Q: What does r2SCAN+rVV10 give for Sc4SbS3 (No. 194)?
A: The shear modulus μ is 59 GPa and the E-modulus is 147 GPa.

Q: What does r2SCAN+rVV10 give for LiRbSe (No. 129)?
A: The shear modulus μ is 14 GPa and the E-modulus is 36 GPa.

Task: estimate the r2SCAN result for Hf5NiBa24O36 (No. 147).
Answer: shear modulus μ 39 GPa and E-modulus 102 GPa

Q: What does r2SCAN+U give for Mn4Y8Ba5O21 (No. 87)?
A: The shear modulus μ is 61 GPa and the E-modulus is 156 GPa.

Task: estimate the r2SCAN+U result for Ni3Zn4Mg24PbO32 (No. 139).
Answer: shear modulus μ 113 GPa and E-modulus 276 GPa

Task: estimate the PBEsol result for AlZr3C (No. 63).
Answer: shear modulus μ 84 GPa and E-modulus 207 GPa

Task: estimate the r2SCAN result for Hf4YN6 (No. 63).
Answer: shear modulus μ 141 GPa and E-modulus 350 GPa

Q: What does r2SCAN give for ZnTa3N (No. 63)?
A: The shear modulus μ is 106 GPa and the E-modulus is 278 GPa.

Task: estimate the r2SCAN result for NbW5 (Cmmm).
Answer: shear modulus μ 138 GPa and E-modulus 359 GPa

Task: estimate the r2SCAN result for ZnFe3 (No. 65).
Answer: shear modulus μ 68 GPa and E-modulus 179 GPa

Task: estimate the r2SCAN result for Ti2GeSi (No. 11).
Answer: shear modulus μ 91 GPa and E-modulus 226 GPa

Q: What does r2SCAN give for HgZn3Se4 (Pmn21)?
A: The shear modulus μ is 24 GPa and the E-modulus is 65 GPa.

Q: What does r2SCAN give for Pt5Ge2 (No. 123)?
A: The shear modulus μ is 68 GPa and the E-modulus is 185 GPa.

Q: What does r2SCAN+rVV10 give for Ba2MgCl6 (P21/c)?
A: The shear modulus μ is 12 GPa and the E-modulus is 33 GPa.

Q: What does r2SCAN give for Sn8Al15NiO32 (No. 1)?
A: The shear modulus μ is 33 GPa and the E-modulus is 85 GPa.

Q: What does r2SCAN give for CrSi2-type NbGe2?
A: The shear modulus μ is 117 GPa and the E-modulus is 280 GPa.